Calculated properties

With harmonic transition-state theory on rev-vdW-DF2, we obtain for CH3CH2I* → CH3CHI* + H* on Mo(110) already carrying 10.7 × 10¹⁴ F adatoms/cm² (1.12 nm² cell) (remark: this method missed its lab check on clean surfaces' barriers; the layer rearranges into a higher form than its reference, and a lower one may exist; an adsorbed state may be short-lived; the layer has a lower arrangement that the search missed) a 300 °C reverse rate constant per site at unit coverages, log10(k/s⁻¹) of 3.4.
With harmonic transition-state theory on r2SCAN+rVV10//rev-vdW-DF2, we obtain for the reaction Ru(EtCp)(dmpd)* + O* → Ru(CH3C(CH2)CHC(CH2)CH2)(EtCp)* + OH* on Ru(10-15) (dmpd: 2,4-dimethylpentadienyl) (remark: the same calculation in rev-vdW-DF2 missed its lab check on barriers; an adsorbate's ring lies on the surface, and has nearly left its metal; the barrier may be far too high, as the path may not begin at the reactant's lowest pose) a 300 °C reverse rate constant per site at unit coverages, log10(k/s⁻¹) of -11.0.
Calculations on the reaction Ir(MeCp)(chd)* + O* → Ir(cyclo[C(CH2)CHCHCHCH])(chd)* + OH* on Ir(111) (chd: 1,3-cyclohexadiene) with harmonic transition-state theory on RPBE//rev-vdW-DF2 (remark: an adsorbate's ring lies on the surface, and has nearly left its metal) yield a 300 °C reverse rate constant per site at unit coverages, log10(k/s⁻¹) of -7.7.
Calculations on the reaction Rh(MeCp)(chd)* + O* → Rh(cyclo[C(CH2)CHCHCHCH])(chd)* + OH* on Rh(100) (chd: 1,3-cyclohexadiene) with harmonic transition-state theory on optB88-vdW//rev-vdW-DF2 (remark: the same calculation in rev-vdW-DF2 missed its lab check on barriers; an adsorbate's ring lies on the surface, and has nearly left its metal) yield a 300 °C reverse rate constant per site at unit coverages, log10(k/s⁻¹) of -19.8.
Calculations on Cl loss from adsorbed cyclo[CH(SiCl2)CHCHCHCH] to give adsorbed cyclo[CH(SiCl)CHCHCHCH] and adsorbed Cl on Sc/Si-terminated ScSi(010) (axes ordered c < a < b) with harmonic transition-state theory on optB88-vdW//rev-vdW-DF2 (remark: the same calculation in rev-vdW-DF2 missed its lab check on barriers; the saddle is mainly another motion than the bond's breaking; further bonds break past the saddle) yield a 300 °C reverse rate constant per site at unit coverages, log10(k/s⁻¹) of 5.5.
With harmonic transition-state theory on rev-vdW-DF2, we obtain for the decomposition of SiH4* to SiH3* + H* over silicon-terminated tetragonal MoSi2(112) with preadsorbed chlorine (4.8 atoms/nm²) (1.24 nm² cell) (remark: this method missed its lab check on clean surfaces' barriers; the surface itself rearranges; the layer rearranges into a higher form than its reference, and a lower one may exist; the saddle has no imaginary mode on a rigid slab) a 300 °C reverse rate constant per site at unit coverages, log10(k/s⁻¹) of 6.7.
With harmonic transition-state theory on rev-vdW-DF2, we obtain for the surface step SiH3CH3(ads) → CH3(ads) + SiH3(ads) on Co/Si-terminated CoSi(100) with a preadsorbed Cp coverage of 1.9 nm⁻² (1.56 nm² cell) (remark: this method missed its lab check on clean surfaces' barriers) a 300 °C reverse rate constant per site at unit coverages, log10(k/s⁻¹) of 3.2 and a log10(s_r) at 300 °C, with s_r the reactive sticking coefficient without blocking by the layer of -2.6.
Calculations on the reaction HF* → F* + H* on Si-terminated PtSi(011) (axes b < a < c) precovered with 5.7 F per nm² (1.58 nm² cell) with harmonic transition-state theory on r2SCAN+rVV10//rev-vdW-DF2 (remark: the same calculation in rev-vdW-DF2 missed its lab check on clean surfaces' barriers; the surface itself rearranges; the layer rearranges into a lower form than its reference; an adsorbed state may be short-lived; counts from the reactant's rearranged layer; the top may be too high, as its layer is in a higher form than the reactant's) yield a 300 °C reverse rate constant per site at unit coverages, log10(k/s⁻¹) of -2.0.
Calculations on the reaction Ni(CH2CHCH2)(Cp)* → Ni(CH2CHCH)(Cp)* + H* on Ni/Si-terminated NiSi(010) (axes b < a < c) with harmonic transition-state theory on rev-vdW-DF2 (remark: this method missed its lab check on barriers; an adsorbate's ring lies on the surface, and has nearly left its metal) yield a 300 °C reverse rate constant per site at unit coverages, log10(k/s⁻¹) of 1.0.
With harmonic transition-state theory on rev-vdW-DF2, we obtain for the reaction SiH3CH3* → CH3* + SiH3* on Si-terminated C54-TiSi2(111) precovered with 5.9 I per nm² (1.36 nm² cell) (remark: this method missed its lab check on clean surfaces' barriers; the surface itself rearranges; the layer has a lower arrangement that the search missed; DFT didn't follow the whole path) a 300 °C reverse rate constant per site at unit coverages, log10(k/s⁻¹) of -0.6.
Calculations on Ta(CH3)2(NH2)Cl2(ads) → Ta(CH3)2Cl2(ads) + NH2(ads) on ε-TaN(10-11) (N termination) with harmonic transition-state theory on rev-vdW-DF2 (remark: this method missed its lab check on barriers) yield a 300 °C reverse rate constant per site at unit coverages, log10(k/s⁻¹) of 4.3.
With harmonic transition-state theory on RPBE//rev-vdW-DF2, we obtain for the reaction Al(CH3)2(Cp)* → Al(CH3)2* + (Cp)* on Al-terminated NiAl(100) (remark: no saddle was found on the path) a 300 °C reverse rate constant per site at unit coverages, log10(k/s⁻¹) of 5.1 and a log10 of the reactive sticking probability at 300 °C of 0.0.
Calculations on Ir(PF3)* → Ir* + PF3* on the Si-terminated IrSi(011) surface (b < a < c setting) with 16.5 Si nm⁻² preadsorbed (1.57 nm² cell) with harmonic transition-state theory on rev-vdW-DF2 (remark: this method missed its lab check on clean surfaces' barriers; the surface itself rearranges; only an estimate, as no saddle converged) yield a 300 °C reverse rate constant per site at unit coverages, log10(k/s⁻¹) of 8.9.
Calculations on the reaction Mo((CH3)3CN)2(N(CH3)2)* → Mo((CH3)3CN)(N(CH3)2)* + (CH3)3CN* on Si-terminated Mo5Si3(110) with harmonic transition-state theory on r2SCAN+rVV10//rev-vdW-DF2 (remark: the same calculation in rev-vdW-DF2 missed its lab check on barriers; a ligand is bound by another atom than usual) yield a 300 °C reverse rate constant per site at unit coverages, log10(k/s⁻¹) of -2.4.
With harmonic transition-state theory on r2SCAN+rVV10//rev-vdW-DF2, we obtain for SiH2Cl2* → SiHCl2* + H* on Br-precovered, Si-terminated TaSi2(10-12) (7.9 Br/nm²) (1.53 nm² cell) (remark: the same calculation in rev-vdW-DF2 missed its lab check on clean surfaces' barriers; the surface itself rearranges; the layer rearranges into a higher form than its reference, and a lower one may exist; the layer has a lower arrangement that the search missed; may include a further rebuilding of the surface; the barrier may be far too high, as the top wasn't joined to the reactant; no saddle, as the path falls straight to the products) a 300 °C reverse rate constant per site at unit coverages, log10(k/s⁻¹) of 2.2.
With harmonic transition-state theory on optB88-vdW//rev-vdW-DF2, we obtain for the reaction SiH2I2* → SiH2I* + I* on Si-terminated CoSi2(111) precovered with 6.3 CH2CHCH2 per nm² (1.12 nm² cell) (remark: the same calculation in rev-vdW-DF2 missed its lab check on clean surfaces' barriers; the surface itself rearranges; the layer rearranges into a higher form than its reference, and a lower one may exist; the search may have missed a lower arrangement of the layer; a lower path may have been missed; no saddle, and the path may rise further) a 300 °C reverse rate constant per site at unit coverages, log10(k/s⁻¹) of 9.7.
Calculations on the decomposition of chemisorbed or physisorbed SiCl3CH3 to surface-bound SiCl2CH3 and Cl on Si/Ti-terminated Ti5Si3(0001) with harmonic transition-state theory on RPBE//rev-vdW-DF2 (remark: the program warned about an electronic state; no saddle was found on the path) yield a 300 °C reverse rate constant per site at unit coverages, log10(k/s⁻¹) of -11.9 and a log10 of the reactive sticking probability at 300 °C of -5.6.
Calculations on the Mo3Si(110) surface reaction SiBr4* → SiBr3* + Br* (Si-terminated slab, 11.8 at./nm² of preadsorbed Si) (1.35 nm² cell) with harmonic transition-state theory on optB88-vdW//rev-vdW-DF2 (remark: the same calculation in rev-vdW-DF2 missed its lab check on clean surfaces' barriers; the surface itself rearranges; the saddle is mainly another motion than the bond's breaking) yield a 300 °C reverse rate constant per site at unit coverages, log10(k/s⁻¹) of 0.2.
Calculations on the reaction Zr(CH3)2Cp2* → Zr(CH3)Cp2* + CH3* on Al-terminated D023-ZrAl3(110) with harmonic transition-state theory on RPBE//rev-vdW-DF2 (remark: the barrier may be too low, as DFT didn't follow the whole path; the barrier may be far too high, as the path may not begin at the reactant's lowest pose) yield a 300 °C reverse rate constant per site at unit coverages, log10(k/s⁻¹) of 4.3 and a log10 of the reactive sticking probability at 300 °C of -11.4.
Calculations on the reaction Hf(CH3)2(NH3)Cp2* → Hf(CH3)2Cp2* + NH3* on Hf/N-terminated HfN(100) with harmonic transition-state theory on optB88-vdW//rev-vdW-DF2 (remark: the same calculation in rev-vdW-DF2 missed its lab check on barriers; an adsorbed state has a lower form, perhaps behind a barrier; no saddle was found on the path) yield a 300 °C reverse rate constant per site at unit coverages, log10(k/s⁻¹) of 13.1.
Calculations on the reaction RuCl* → Ru* + Cl* on Ru/Si-terminated CsCl-type RuSi(110) precovered with 14.4 Si per nm² (0.97 nm² cell) with harmonic transition-state theory on r2SCAN+rVV10//rev-vdW-DF2 (remark: the same calculation in rev-vdW-DF2 missed its lab check on clean surfaces' barriers; the surface itself rearranges) yield a 300 °C reverse rate constant per site at unit coverages, log10(k/s⁻¹) of 9.9.
With harmonic transition-state theory on rev-vdW-DF2, we obtain for the reaction Ru(C6H6)* → Ru(cyclo[CCHCHCHCHCH])* + H* on Al/Ru-terminated RuAl(110) (remark: this method missed its lab check on barriers; an adsorbate's ring lies on the surface, and has nearly left its metal) a 300 °C reverse rate constant per site at unit coverages, log10(k/s⁻¹) of 3.4.
With harmonic transition-state theory on optB88-vdW//rev-vdW-DF2, we obtain for the reaction Mo(cyclo[CCHCHCHCH])(Cp)* → Mo(Cp)* + cyclo[CCHCHCHCH]* on Mo/N-terminated β-Mo2N(001) (remark: the same calculation in rev-vdW-DF2 missed its lab check on barriers; the saddle has no imaginary mode on a rigid slab; the barrier may be too low, as DFT didn't follow the whole path; the barrier may be far too high, as the path may not begin at the reactant's lowest pose) a 300 °C reverse rate constant per site at unit coverages, log10(k/s⁻¹) of 3.9.